DFT results

reaction of Ta(CH3O)3(NH2)2 with NH3 to form Ta(CH3O)2(NH2)3 and CH3OH in the gas phase
functional: ωB97X-D3(BJ)
Ta–O bond distance (reacting bond, first reactant): 1.90 Å
Mayer bond order (MBO) of the reactive Ta–O bond in the first reactant: 1.07
Hirshfeld partial charge on the Ta atom of the first reactant: 0.80 e
bond distance d(H–N) (reactant 2, reacting bond): 1.01 Å
second-reactant Mayer bond order for the H–N bond that undergoes reaction: 1.00

the gas-phase protolysis TaBr5 + CH3CH2OH → Ta(CH3CH2O)Br4 + HBr
functional: ωB97X-D3(BJ)
Ta-O distance (new bond, first product): 1.84 Å
Mayer bond order between the newly bonded Ta and O atoms in the first product: 1.29
Ta Hirshfeld charge (first product): 0.55 e
H–Br internuclear separation for the new bond in the second-listed product: 1.42 Å
Mayer bond order (MBO) of the newly formed H–Br bond in the second product: 0.99

the transition state of the gas-phase protolysis TaH2(CH3O)3 + H2 → TaH3(CH3O)2 + CH3OH, singlet path
functional: ωB97X-D3(BJ)
r_Ta–O (breaking bond): 2.14 Å
MBO(Ta–O) for the breaking bond: 0.52
H···H distance (breaking bond): 1.02 Å
Mayer BO (H-H, breaking): 0.41
Ta···H separation in the nascent bond: 1.96 Å
Mayer bond order (MBO) of the Ta–H bond being formed: 0.53

monolayer of NbOI2-type TaOClI (Cl and I on alternate bridges, with the metals paired across Cl), polar initial guess, then relaxed
functional: r²SCAN+rVV10
remark: not checked against measurements; it has no polar well
Ta–O interatomic distance around Ta with 6 nearest neighbours: 1.93 Å
Ta–Cl interatomic distance around Ta with 6 nearest neighbours: 2.44 Å
Ta–I interatomic distance around Ta with 6 nearest neighbours: 2.87 Å

initial complex of TaH3(CH3O)2 with BH3 on the gas-phase ligand-exchange pathway to TaH4(CH3O) + BH2OCH3, spin singlet
functional: ωB97X-D3(BJ)
d(Ta–O) for the bond broken by the reaction: 1.86 Å
Ta-O MBO (bond broken on reaction): 1.17
d(B–H) for the bond broken by the reaction: 1.26 Å
B-H MBO (bond broken on reaction): 0.64
Ta–H separation for the bond created by the reaction: 2.03 Å
MBO(Ta–H) for the bond formed during the reaction: 0.30

reaction of Ta(OH)Cl4 with H2O to form Ta(OH)2Cl3 and HCl in the gas phase
functional: ωB97X-D3(BJ)
Ta-O distance (new bond, first product): 1.85 Å
Mayer bond order between the newly bonded Ta and O atoms in the first product: 1.21
Ta Hirshfeld charge (first product): 0.73 e
H–Cl internuclear separation for the new bond in the second-listed product: 1.28 Å
Mayer bond order (MBO) of the newly formed H–Cl bond in the second product: 0.99

INT2 for Ta–O cleavage by H3PO4 in the Ta2O5 cluster model TaO(OH)2-OTaO(OH)2 in aqueous solution, no further explicit waters, etchant at 1 mol/L, a path on which the metal first binds the new group; at this point: with the bond whole and a new group other than water on the metal
functional: B3LYP-D4/C-PCM
Ta–O distance to the leaving group: 1.905 Å

second transition state in the aqueous cleavage of the Ta-O bond of TaO(OH)2-OTaO(OH)2 (a cluster model of Ta2O5) by oxalic acid, 3 further explicit waters, etchant at 1 mol/L, a path on which the metal first binds the new group; at this point: Ta-O forms
functional: B3LYP-D4/C-PCM
Ta–O distance to the leaving group: 1.882 Å
absolute value of the imaginary frequency: 88 cm^-1
interatomic distance r(Ta-O) for the developing bond: 3.075 Å
attack angle relative to the bond to the leaving group: 62 deg